First-principles data

We ran ωB97M-V/SMD//B3LYP-D4 with no outer waters on the monocation [Ru(NH3)(OH)(H2O)4]⁺ in water solution (octahedral, S = 0) and found that its ruthenium–ammonia Wiberg bond order is 0.43, its bond order between ruthenium and coordinated OH⁻ from Wiberg analysis is 0.45, its lowest Ru–OH2 Wiberg bond index is 0.22 and its largest Ru–water Wiberg bond order is 0.28.